Computed values

Sb substituting for P in BaFe2P2O8 (space group R-3) (1 in 8) was studied in r2SCAN, where its length of lattice vector a equals 4.876 Å, its c lattice constant equals 23.84 Å, its ⟨d_NN⟩ (dopant site, 4-fold coordination) equals 1.882 Å and its relative change in volume per atom equals 2.505 %.

Within PBEsol, a neutral Sr interstitial in SrCu2GeS4 (space group P3221) (24-atom cell, from the pure elements) is found to have a defect formation enthalpy ΔH_f of -0.8 eV.